With r²SCAN+rVV10, we obtain for the removal of one surface atom as CCl(g) on diamond(111), with one H on each top C atom, after replacing 18.3 H per nm² by Cl (0.88 nm² supercell) (remark: not checked against measurements; a rebuilt layer, which a real surface needn't reach; an upper bound) a removal energy at the easiest site found, with any ligands taken from the surface of 10.58 eV.

With PBEsol on r²SCAN+rVV10 geometries, we obtain for a slab model of the tetragonal HfO₂ (101) surface (P42/nmc, free-standing, 6 cation layers) (indexed on a 3.6 × 3.6 × 5.2 Å cell, with 2 H2O taken up on each face, doped with 2 La for Hf and 1 O vacancy per 45 Å² cell, dopants in the outermost cation layer at the face with the lower vacuum level before doping) (remark: not checked against measurements; includes the doped film's leaving its phase; includes a lasting rearrangement of the host) a La solution energy with hexagonal La₂O₃ as reactant and monoclinic HfO₂ as product of -0.640 eV per La.